Formula, Symmetry, Case, Method, Remark, Result
alpha-quartz SiO2, P3221, "Ga on Si's site next to S on O's site, charge +2, spin 1/2, about C1 symmetry, nucleus: O with 2 Si at 1.60 to 1.64 Å, 2.99 Å from the atom with the most spin", HSE06, -, a_iso(¹⁷O) -10.2 MHz; A_dip(¹⁷O) (A∥ = A_iso + 2A_dip) -2.04 MHz; ¹⁷O NQCC -5.71 MHz; electric field gradient asymmetry parameter 0.28; atomic spin population (Voronoi partitioning) 0.013 electrons; atomic s spin population ρs (PAW sphere) 0.001 electrons
ordered Hf0.5Zr0.5O2, "Pc, #7", "Y–W defect pair (YHf–WHf), polar orthorhombic phase, Hf and Zr in alternate (001) planes, charge -1, spin 1, about C1 symmetry, nucleus: O with 1 W at 2.04 Å, 1 Hf at 2.13 Å and 1 Zr at 2.15 Å, 2.04 Å from the atom with the most spin", HSE06, -, a_iso(¹⁷O) 2.04 MHz; A_dip(¹⁷O) (A∥ = A_iso + 2A_dip) 2.41 MHz; ¹⁷O NQCC 2.79 MHz; electric field gradient asymmetry parameter 0.79; atomic spin population (Voronoi partitioning) 0.078 electrons; atomic s spin population ρs (PAW sphere) -0.001 electrons
monoclinic ZrO2, "P21/c, #14", "Ta–Cl defect pair (TaZr–ClO), charge 0, spin 1, on the O site with 3 Zr at a mean 2.09 Å, about C1 symmetry, nucleus: O with 3 Zr at 2.15 to 2.21 Å and 1 Ta at 2.16 Å, 2.16 Å from the atom with the most spin", HSE06, -, a_iso(¹⁷O) -0.36 MHz; A_dip(¹⁷O) (A∥ = A_iso + 2A_dip) 2.50 MHz; atomic spin population (Voronoi partitioning) 0.083 electrons; p contribution to the site's PAW-sphere spin magnetisation 0.020 electrons
ferroelectric orthorhombic HfO2, -, "Zr–Ta defect pair (ZrHf–TaHf), charge -1, spin 1, about C1 symmetry, nucleus: O with 2 Hf at 2.08 to 2.09 Å and 1 Ta at 2.12 Å, 2.12 Å from the atom with the most spin", HSE06, the electron may be partly the host's own, a_iso(¹⁷O) 3.77 MHz; A_dip(¹⁷O) (A∥ = A_iso + 2A_dip) 1.23 MHz; ¹⁷O NQCC 2.09 MHz; electric field gradient asymmetry parameter 0.40; atomic spin population (Voronoi partitioning) 0.067 electrons; atomic s spin population ρs (PAW sphere) -0.001 electrons
hexagonal La2O3, -, "N–Ge defect pair (NO–GeLa), charge +3, spin 1/2, on the O site with 4 La at a mean 2.39 Å, about C1 symmetry, nucleus: O with 1 N at 1.35 Å and 5 La at 2.76 to 3.17 Å, 1.35 Å from the atom with the most spin", r²SCAN on HSE06 geometries, in a test radical the isotropic part was over 25% off the all-electron value, a_iso(¹⁷O) -44.5 MHz; A_dip(¹⁷O) (A∥ = A_iso + 2A_dip) -50.1 MHz
rutile SnO2, -, "Tc substituting for Sn (TcSn), charge 0, spin 3/2, about D2h symmetry, nucleus: O with 3 Sn at 2.06 Å, 4.26 Å from the atom with the most spin, mean of 8 alike", DD-PBE0 on HSE06 geometries, -, a_iso(¹⁷O) -0.56 MHz; A_dip(¹⁷O) (A∥ = A_iso + 2A_dip) -0.21 MHz; ¹⁷O NQCC 6.65 MHz; atomic spin population (Voronoi partitioning) 0.002 electrons
theta-Al2O3, -, "Hf substituting for Al (HfAl), charge 0, spin 1/2, on the Al site with 6 O at a mean 1.93 Å, about Cs symmetry, nucleus: O with 3 Al at 1.75 to 1.88 Å, 3.43 Å from the atom with the most spin", DD-PBE0 on HSE06 geometries, -, a_iso(¹⁷O) -27.9 MHz; A_dip(¹⁷O) (A∥ = A_iso + 2A_dip) -2.70 MHz; ¹⁷O NQCC 2.96 MHz; atomic spin population (Voronoi partitioning) 0.039 electrons
bixbyite In2O3, "Ia-3, #206", "Os substituting for In (OsIn), charge +3, spin 1, on the In site with 6 O at a mean 2.19 Å, about C2 symmetry, nucleus: O with 1 Os at 1.87 Å and 3 In at 2.34 to 2.43 Å, 1.87 Å from the atom with the most spin, mean of 2 alike", HSE06, -, a_iso(¹⁷O) -6.83 MHz; A_dip(¹⁷O) (A∥ = A_iso + 2A_dip) 6.14 MHz; ¹⁷O NQCC 3.93 MHz; electric field gradient asymmetry parameter 0.87; atomic spin population (Voronoi partitioning) 0.141 electrons; atomic s spin population ρs (PAW sphere) 0.002 electrons
MgO, -, "vacancy–Ga defect pair (VMg–GaMg), charge +2, spin 3/2, about C2v symmetry, nucleus: O with 6 Mg at 2.09 to 2.14 Å, 5.12 Å from the atom with the most spin, mean of 2 alike", r²SCAN on HSE06 geometries, in a test radical the isotropic part was over 25% off the all-electron value, a_iso(¹⁷O) -1.63 MHz; A_dip(¹⁷O) (A∥ = A_iso + 2A_dip) -2.34 MHz
anatase TiO2, -, "Y–N defect pair (YTi–NO), charge -1, spin 1/2, about C2v symmetry, nucleus: O with 3 Ti at 1.92 to 1.99 Å, 2.7 Å from the atom with the most spin, mean of 4 alike", r²SCAN on HSE06 geometries, this charge is never the stable one; in a test radical the isotropic part was over 25% off the all-electron value, a_iso(¹⁷O) -14.9 MHz; A_dip(¹⁷O) (A∥ = A_iso + 2A_dip) -7.19 MHz
cubic Y2O3, "Ia-3, #206", "O–Al defect pair (O_i–Al_Y), charge +1, spin 1/2, on the Y site with 6 O at a mean 2.28 Å, about C1 symmetry, nucleus: O with 4 Y at 2.23 to 2.33 Å, 2.78 Å from the atom with the most spin", DD-PBE0 on HSE06 geometries, this charge is never the stable one, a_iso(¹⁷O) -6.62 MHz; A_dip(¹⁷O) (A∥ = A_iso + 2A_dip) -6.54 MHz; ¹⁷O NQCC 0.62 MHz; atomic spin population (Voronoi partitioning) 0.035 electrons
monoclinic Ga2O3, -, "Rh substituting for Ga (RhGa), charge +1, spin 1/2, on the Ga site with 6 O at a mean 2.00 Å, about Cs symmetry, nucleus: O with 3 Ga at 1.90 to 2.13 Å and 1 Rh at 1.98 Å, 1.98 Å from the atom with the most spin", r²SCAN on HSE06 geometries, in a test radical the isotropic part was over 25% off the all-electron value, a_iso(¹⁷O) -3.68 MHz; A_dip(¹⁷O) (A∥ = A_iso + 2A_dip) -5.19 MHz
hafnon (HfSiO4), -, "Ti substituting for Hf (TiHf), charge +1, spin 1/2, about C1 symmetry, nucleus: O with 1 Si at 1.61 Å and 2 Hf at 2.11 to 2.26 Å, 2.62 Å from the atom with the most spin", HSE06, -, a_iso(¹⁷O) -1.61 MHz; A_dip(¹⁷O) (A∥ = A_iso + 2A_dip) -5.79 MHz; ¹⁷O NQCC -2.57 MHz; electric field gradient asymmetry parameter 0.70; atomic spin population (Voronoi partitioning) 0.030 electrons; p contribution to the site's PAW-sphere spin magnetisation 0.028 electrons
hexagonal BN, -, "O–C defect pair (ON–CN), at the measured lattice, charge +1, spin 1/2, about Cs symmetry, nucleus: O with 3 B at 1.47 to 1.50 Å, part of the defect, 2.54 Å from the atom with the most spin", PBEsol on HSE06 geometries, -, a_iso(¹⁷O) 1.00 MHz; A_dip(¹⁷O) (A∥ = A_iso + 2A_dip) -1.12 MHz; ¹⁷O NQCC 4.70 MHz; atomic spin population (Voronoi partitioning) 0.007 electrons
tetragonal ZrSiO4, "I41/amd, #141", "P substituting for Si (PSi), charge -2, spin 1/2, about C1 symmetry, nucleus: O with 1 P at 1.66 Å and 2 Zr at 2.10 to 2.22 Å, 1.66 Å from the atom with the most spin", DD-PBE0 on HSE06 geometries, this charge is never the stable one, a_iso(¹⁷O) -56.6 MHz; A_dip(¹⁷O) (A∥ = A_iso + 2A_dip) -15.3 MHz; ¹⁷O NQCC -3.14 MHz; atomic spin population (Voronoi partitioning) 0.102 electrons
ZnO, -, "Mo substituting for Zn (MoZn), charge +3, spin 1/2, about Cs symmetry, nucleus: O with 1 Mo at 1.86 Å and 3 Zn at 2.10 to 2.20 Å, 1.86 Å from the atom with the most spin, mean of 2 alike", r²SCAN on HSE06 geometries, in a test radical the isotropic part was over 25% off the all-electron value, a_iso(¹⁷O) -6.29 MHz; A_dip(¹⁷O) (A∥ = A_iso + 2A_dip) -9.06 MHz
argutite (GeO2), -, "Os substituting for Ge (OsGe), charge +1, spin 3/2, about D2h symmetry, nucleus: O with 2 Ge at 1.89 Å and 1 Os at 1.94 Å, 1.94 Å from the atom with the most spin, mean of 2 alike", HSE06, the ground state is unsure, a_iso(¹⁷O) -0.58 MHz; A_dip(¹⁷O) (A∥ = A_iso + 2A_dip) -3.90 MHz; ¹⁷O NQCC 7.19 MHz; electric field gradient asymmetry parameter 0.24; atomic spin population (Voronoi partitioning) 0.102 electrons; atomic s spin population ρs (PAW sphere) 0.001 electrons
tetragonal SrTiO3, -, "Na–Na defect pair (NaSr–NaSr), charge -1, spin 1/2, about C1 symmetry, nucleus: O with 2 Ti at 1.90 to 1.98 Å and 2 Sr at 2.69 to 2.73 Å, 2.72 Å from the atom with the most spin, mean of 2 alike", HSE06, this charge is never the stable one; some of the distortion may be the host's own, a_iso(¹⁷O) -8.56 MHz; A_dip(¹⁷O) (A∥ = A_iso + 2A_dip) -8.93 MHz; atomic spin population (Voronoi partitioning) 0.051 electrons; atomic s spin population ρs (PAW sphere) 0.001 electrons; p contribution to the site's PAW-sphere spin magnetisation 0.047 electrons
sinoite (Si2N2O), -, "O–Al defect pair (ON–AlSi), charge +1, spin 1/2, about C1 symmetry, nucleus: O with 2 Si at 1.73 Å and 1 Al at 1.85 Å, part of the defect, 2.89 Å from the atom with the most spin", r²SCAN on HSE06 geometries, in a test radical the isotropic part was over 25% off the all-electron value, a_iso(¹⁷O) 1.46 MHz; A_dip(¹⁷O) (A∥ = A_iso + 2A_dip) -0.17 MHz
monoclinic InGaZnO4, "P2/m, #10", "Co substituting for Ga (CoGa), Ga and Zn ordered in rows, charge -1, spin 3/2, about Cs symmetry, nucleus: O with 1 Co at 2.02 Å and 3 In at 2.16 to 2.19 Å, 2.02 Å from the atom with the most spin", DD-PBE0 on HSE06 geometries, -, a_iso(¹⁷O) -14.7 MHz; A_dip(¹⁷O) (A∥ = A_iso + 2A_dip) -2.09 MHz; ¹⁷O NQCC 0.57 MHz; atomic spin population (Voronoi partitioning) 0.047 electrons